First-principles data

ordered Zn0.5Cd0.5Te in R3m by PET-OMat-S (machine-learned potential) -> formation energy -0.5 eV per atom
CaCuOS in P6_3mc by GGA-PBEsol -> lowest q = 0 optical phonon frequency ν_opt (minus sign if imaginary) 59.96 1/cm
Sr2FeTaO6 in P4/mmm, biaxial ε∥ = +2%, (001) plane by GGA-PBEsol -> electronic density of states near the Fermi level (within about 0.2 eV) 0.292 states/eV per atom, electron spin polarization in an energy window around EF -41.70 %, maximum local spin moment 3.030 μ_B, strain energy 10.28 meV per atom, direction-averaged in-plane stress σip (positive for tension) 6.718 GPa
MoN in P6_3/mmc, +2.4% strain applied along the [1-100] axis by WC -> electronic density of states near the Fermi level (within about 0.2 eV) 0.400 states/eV per atom